Computed values

crystal & system & method & remark & Et − Ev (0/-1), GaN [eV] \\
\hline
H_i at the Si3N4/GaN interface for both polarities of GaN & 0.0 Å into the amorphous Si3N4 from interface 2, the N face, (000-1), of GaN against Si3N4, bonded to 1 N at charge +1, bonded to 1 N at charge -1 & TASK & one site in one model; a metastable level in HSE06; the H stays a proton, with its electrons on the stack's own atoms; the same calculation in HSE06 missed its lab check & 0.41 \\